Calculated properties

compound	method	remark	result
Cu(111) bonded to β-gallia-structured Ga2O3(010)	r2SCAN+rVV10	this method failed a lab check: a work of adhesion's change between two substrates	W_sep 1.65 J m⁻²; min(W_sep, 2γ_metal) 1.65 J m⁻²; Young contact angle θY 96.2 °
hexagonal ZnO(11-20)/cubic Cu3VS4(100) heterostructure	r2SCAN+rVV10 with HSE06 band edges	-	VBO (ZnO − Cu3VS4) -0.694 eV; CBO (ZnO − Cu3VS4) -0.174 eV